Computed values

Formula & Symmetry & System & Functional & Remark & Result \\
\hline
vacant O site in amorphous In–Ta oxide (In:Ta = 5:1) & - & mean over sites & DD-PBE0 & a learned potential made the glass; not checked against measurements; single trapped electrons weren't searched, and may be lower in hybrids; at some sites another trap is over 1 eV lower & transition level below conduction band (+2/0, with both charges kept at one site) 0.31 eV \\
O interstitial in amorphous Ga-Zn-O (Ga:Zn = 1:2) & - & at a site where it rests at charge 0 as a peroxide ion, with O bonded to Ga at 1.97 Å, Zn at 2.29 Å, and O bonded to Zn at 2.05 Å, Ga at 2.11 Å, Zn at 2.21 Å & DFT-HSE06 & a learned potential made the glass; not checked against measurements, and a related check on crystals missed; the RPA puts such levels lower in energy; one site in one model & transition level below conduction band (0/-2) 1.11 eV \\
oxygen interstitial in low-density a-InGaZnO$_{4}$ with a density of 4.75 g cm⁻³ & - & at a site where it rests at charge 0 as a peroxide ion, with O bonded to Ga at 1.90 Å, In at 2.28 Å, and O bonded to Zn at 2.15 Å, In at 2.25 Å, In at 2.26 Å & DFT-r2SCAN & a learned potential made the glass; not checked against measurements, and a related check on crystals missed; the RPA puts such levels lower in energy; one site in one model; includes a lasting rearrangement of the glass & transition level below conduction band (0/-2) 1.21 eV \\
trigonal Te & P3121 & interstitial Ta & DFT-HSE06 & an unsure finite-size correction; a lower state may be missing; spin-orbit coupling matters here, and is left out; less sure for a partly filled d or f shell; this method missed its lab check & transition level below conduction band (+2/0) 0.15 eV \\
interstitial O in amorphous In-Ga-Zn-O with an In:Ga:Zn atomic ratio of 1:1:2 & - & at a site where it rests at charge 0 as a peroxide ion, with O bonded to Ga at 1.93 Å, Zn at 2.04 Å, and O bonded to Ga at 1.89 Å, Zn at 1.97 Å & HISS & a learned potential made the glass; not checked against measurements, and a related check on crystals missed; one site in one model; includes a lasting rearrangement of the glass & transition level below conduction band (0/-2) 1.81 eV; transition level above valence band (0/-2) 1.54 eV \\
O interstitial in amorphous In-Zn-O (In:Zn = 5:1) & - & at a site where it rests at charge 0 as a peroxide ion, with O bonded to Zn at 2.02 Å, Zn at 2.04 Å, In at 2.26 Å, and O bonded to In at 2.14 Å, In at 2.15 Å & DFT-r2SCAN & a learned potential made the glass; not checked against measurements, and a related check on crystals missed; a single hole may be bound too weakly; one site in one model; includes a lasting rearrangement of the glass; in a larger cell the conduction band may take its electrons & transition level below conduction band (-1/-2) -0.02 eV; transition level above valence band (-1/-2) 0.89 eV \\
O interstitial in amorphous In-Ga-O (In:Ga = 2:1) & - & at a site where it rests at charge 0 as a peroxide ion, with O bonded to Ga at 2.07 Å, In at 2.31 Å, In at 2.55 Å, and O bonded to In at 2.14 Å, In at 2.19 Å & HSE06 (relaxed in HSE06) & a learned potential made the glass; not checked against measurements, and a related check on crystals missed; the RPA puts such levels lower in energy; one site in one model & transition level below conduction band (0/-2) 0.83 eV \\
F on O's site in amorphous Ga-Zn oxide (Ga:Zn = 5:1) & - & at an O site originally bonded to Ga at 1.81 Å, Ga at 1.92 Å, Zn at 2.02 Å & DD-PBE0 & a learned potential made the glass; not checked against measurements; one site in one model; the ion has left its site, so it's more like an interstitial near a neutral vacancy & transition level below conduction band (+1/-1) 0.08 eV \\
vacant O site in amorphous In–Ga oxide (In:Ga = 1:2) & - & mean over sites & DFT-HSE06 & a learned potential made the glass; not checked against measurements; the RPA puts such levels lower in energy; some of its traps are shallow in r2SCAN, and may ionise in a larger cell & transition level below conduction band (+2/0) -0.01 eV; transition level below conduction band (+2/0, after any downhill hop at each charge) -0.15 eV \\
interstitial H in amorphous In-Si-Zn-O with an In:Si:Zn atomic ratio of 3:1:2 & - & mean over samples & HISS & a learned potential made the glass; not checked against measurements & transition level below conduction band (+1/-1, between each charge's most stable site, counting only the hydride at -1) -0.38 eV \\
a-In$_{2}$O$_{3}$ with interstitial O & - & at a site where it rests at charge 0 as a peroxide ion, with O bonded to In at 2.17 Å, In at 2.46 Å, In at 2.46 Å, and O bonded to In at 2.12 Å, In at 2.22 Å & HISS & a learned potential made the glass; not checked against measurements, and a related check on crystals missed; one site in one model; may include the glass's own relaxation; includes a lasting rearrangement of the glass & transition level below conduction band (0/-2) 1.18 eV; transition level above valence band (0/-2) 1.75 eV \\
tetragonal BTO & P4mm & Al atom occupying a Ba lattice site (AlBa) & DFT-HSE06 & the perfect host is probably unstable at 0 K; the host's gap is unsure; this method missed its lab check & transition level below conduction band (+1/0) 0.00 eV \\
self-trapped holes (a peroxide at charge +2) in amorphous Ga-Zn oxide (Ga:Zn = 1:1) & - & on atoms within a few Å of an O site at the top of the valence band, originally bonded to Ga at 1.85 Å, Zn at 1.92 Å, Zn at 2.04 Å & HSE06 (relaxed in HSE06) & a learned potential made the glass; not checked against measurements, and a related check on crystals missed; one site in one model & transition level below conduction band (+2/0) 2.07 eV; transition level above valence band (+2/0) 1.10 eV \\
O on N's site beside O on N's site in free-standing monolayer h-BN & - & - & r²SCAN+rVV10 & the conduction band edge is a weakly bound state; such values missed their lab check & transition level below conduction band (+2/+1) 4.89 eV; transition level below conduction band (+1/0) 3.24 eV; transition level below conduction band (0/-1) 0.30 eV \\
O-site N dopant in amorphous InGaZnO (In/Ga/Zn = 4/1/1) & - & at an O site originally bonded to In at 2.04 Å, In at 2.09 Å, In at 2.12 Å & DD-PBE0 & a learned potential made the glass; not checked against measurements, and a related check on crystals missed; a single hole may be bound too weakly; one site in one model & transition level below conduction band (+1/0) 0.58 eV; transition level above valence band (+1/0) 2.45 eV \\
interstitial H in amorphous In-Ga-Mg-O with an In:Ga:Mg atomic ratio of 1:1:1 & - & mean over samples & DFT-r2SCAN & a learned potential made the glass; not checked against measurements; the RPA puts such levels lower in energy & transition level below conduction band (+1/-1, between each charge's most stable site, counting only the hydride at -1) -0.72 eV; transition level below conduction band (+1/-1, between each charge's most stable site) -0.36 eV \\
CuAu-ordered AlAs$_{2}$Ga & P$\bar{4}$m2 & Zr atom occupying a Ga lattice site (ZrGa), an ordered alloy & DD-RSH-CAM & less sure for a partly filled d or f shell; a charge may not be stable; this method missed its lab check & transition level below conduction band (0/-1) 0.01 eV \\
rhombohedral aluminium fluoride & - & Ti interstitial (Ti$_{i}$) & DD-RSH-CAM & a lower state may be missing; less sure for a partly filled d or f shell; a charge may not be stable; the host's gap may be too wide; this method missed its lab check & transition level below conduction band (-2/-3) 0.16 eV \\
interstitial H in amorphous Sn-Zn oxide (Sn:Zn = 1:2) & - & mean over samples & DD-PBE0 & a learned potential made the glass; not checked against measurements & transition level below conduction band (+1/-1, between each charge's most stable site, counting only the hydride at -1) -0.42 eV \\
interstitial O$_{2}$ in amorphous Ga-Zn-O (Ga:Zn = 2:1) & - & at a site beside a void where it rests at charge 0 as a triplet O2 molecule, with O bonded to no metal, and O bonded to no metal & DD-PBE0 & a learned potential made the glass; not checked against measurements, and a related check on crystals missed; one site in one model & transition level below conduction band (0/-2) 1.21 eV; transition level below conduction band (0/-1) 0.86 eV; transition level below conduction band (-1/-2) 1.56 eV \\
monoclinic zirconium dioxide & - & Ga atom occupying a Zr lattice site (GaZr) & DD-RSH-CAM & this method missed its lab check & transition level below conduction band (-1/-3) 0.33 eV \\
3R-MoS2 & R3m & interstitial W & DFT-HSE06 & a lower state may be missing; spin-orbit coupling matters here, and is left out; less sure for a partly filled d or f shell; this method missed its lab check & transition level below conduction band (+1/0) 0.30 eV \\
H interstitial in amorphous Sn-Zn-O (Sn:Zn = 1:1) & - & 155-atom sample no. 5 & DFT-r2SCAN & a learned potential made the glass; not checked against measurements; the RPA puts such levels lower in energy & transition level below conduction band (+1/-1, between each charge's most stable site, counting only the hydride at -1) -1.11 eV; transition level below conduction band (+1/-1, between each charge's most stable site) -0.80 eV \\
interstitial O in amorphous In-Ga-Zn-O with an In:Ga:Zn atomic ratio of 1:4:1 & - & at a site where it rests at charge 0 as a peroxide ion, with O bonded to Ga at 1.94 Å, In at 2.22 Å, and O bonded to Ga at 1.93 Å, Ga at 2.27 Å & DFT-HSE06 & a learned potential made the glass; not checked against measurements, and a related check on crystals missed; the RPA puts such levels lower in energy; one site in one model & transition level below conduction band (0/-2) 1.68 eV \\